First-principles data

## nonpolar o-phase (Pbcn) ZrO2 (010) film with 6 layers of metal ions and vacuum on both sides, top and bottom surfaces each with 1 H2O added per 26 Å², Miller indices of the 5.0 × 5.6 × 5.2 Å cell
PBEsol on r2SCAN+rVV10 geometries results
remark: not checked against measurements
energy of the parent bulk crystal relative to the bulk monoclinic (P21/c) phase: 159.5 meV per cation

## a free-standing (101) film of 8 cation layers cut from polar orthorhombic (Pca21) Hf0.5Zr0.5O2, polar axis c, Hf and Zr in alternate planes, with 3 HF taken up on each face per 37 Å² cell
one-shot HSE06 on r2SCAN+rVV10 orbitals and geometries results
remark: not checked against measurements
energy of the parent bulk crystal relative to the bulk monoclinic (P21/c) phase: 66.1 meV per cation

## free-standing HfO2 slab (parent phase: polar orthorhombic Pca21, orientation: (111), cation layers: 10), polar axis along c, clean surfaces
r2SCAN on r2SCAN+rVV10 geometries results
remark: not checked against measurements
energy of the parent bulk crystal relative to the bulk monoclinic (P21/c) phase: 61.7 meV per cation
E_vac(P+ face) − E_vac(P− face): -4.67 eV